Crystal  Space group  Functional  Remark  net magnetization [μB/atom]
Li$_{2}$NiZnSb$_{2}$  I-42d, tetragonal  r2SCAN meta-GGA  -  0.00
ordered Hg$_{0.5}$Zn$_{0.5}$Se$_{0.75}$S$_{0.25}$  C2, monoclinic  HSEsol  -  0.00
ScAlO3  R3c  HSEsol  -  0.00
Ce$_{2}$Ho$_{3}$Pa$_{3}$O$_{16}$  Im-3m, cubic  HSE06 hybrid DFT  4f moments left out  0.00
titanium aluminum carbide 312 MAX phase  -  r2SCAN meta-GGA  -  0.00
LiSiO(OH)$_{3}$  Pc, monoclinic  r²SCAN+D4  -  0.00
Ba$_{2}$PdSe  R-3m, rhombohedral  r²SCANh  -  0.00
TlIn$_{3}$Ga$_{4}$N$_{8}$  P-4, tetragonal  r2SCAN meta-GGA  -  0.00
H2Si4C4O  R-3m  r2SCAN meta-GGA  -  0.00
c-boron nitride  -  r²SCANh  -  0.00
Co$_{5}$Rh$_{16}$Ge$_{7}$  P4/mmm, tetragonal  r2SCAN meta-GGA  -  0.61
LiGdCu$_{8}$Sb$_{6}$F$_{48}$  R-3, rhombohedral  r2SCAN meta-GGA  the magnetic order is undecided  0.02
Ra2ZnTeO6  P63mc  r2SCAN meta-GGA  -  0.00
Al$_{2}$Si$_{2}$Se$_{7}$  C2, monoclinic  r2SCAN meta-GGA  -  0.00
Ba$_{2}$Sr$_{2}$Hf$_{3}$Nb$_{4}$O$_{15}$  P2$_{1}$/c, monoclinic  r2SCAN meta-GGA  -  0.00
Sc$_{2}$Zr$_{2}$C$_{3}$  C2/m, monoclinic  r2SCAN meta-GGA  the magnetic order is undecided  0.05